Calculated properties

SiO2(101) (α-cristobalite, 4.9 single silanols/nm²), gain peak (mostly the O-H stretch of weakly hydrogen-bonded OH bonded to Si; the higher in wavenumber of 2 such) in the infrared difference spectrum (after less before, reacting groups only, field normal to the surface, 20 cm-1 line width) of the step O-H* + BCl3 → O-BCl2* + HCl, 1.6 nm² cell | r2SCAN+rVV10 (remark: such values missed their lab check in r2SCAN+rVV10; the product may have lower forms) | harm. freq.: 3750 cm⁻¹
α-Al2O3(0001) (hydroxylated, bridging OH: 15.3 nm⁻²), band of the O-H stretch of OH bonded to two Al (one mode per cell) at the reacting site after the step O-H* + RuCp2 → O-Ru(C5H5)* + CpH, 1.4 nm² cell | r2SCAN+rVV10 (remark: such values missed their lab check in r2SCAN+rVV10; the product may have lower forms) | harm. freq.: 3809 cm⁻¹ | anharmonic wavenumber ν̃_anh (Morse approximation): 3623 cm⁻¹ | harmonic frequency of the deuterated isotopologue (D replacing H): 2771 cm⁻¹
hydroxylated monoclinic HfO2(-111) slab carrying 2.3 bridging and 2.3 terminal OH groups per square nanometer, band of the C-C stretch of CH3 bonded to C (2 modes per cell) at the reacting site after the step O-H* + AlEt3 → O-AlEt2* + C2H6, 1.3 nm² cell | r2SCAN+rVV10 (remark: such values missed their lab check in r2SCAN+rVV10; the product may have lower forms) | intensity-weighted average harmonic wavenumber: 1004 cm⁻¹ | harmonic frequency of the deuterated isotopologue (D replacing H): 871 cm⁻¹
β-Si3N4(0001) with 6.0 NH2/nm² and 6.0 NH/nm², band of the C-C stretch of CH bonded to two C (mixed with the bend of CH bonded to two C; the highest in wavenumber of 3 such; 2 modes per cell) at the reacting site after the step N-H* + SiPh(OMe)3 → N-SiPh(OMe)2* + MeOH, 1.5 nm² cell | r2SCAN+rVV10 (remark: such values missed their lab check in r2SCAN+rVV10; the product may have lower forms) | intensity-weighted average harmonic wavenumber: 1619 cm⁻¹ | harmonic frequency of the deuterated isotopologue (D replacing H): 1581 cm⁻¹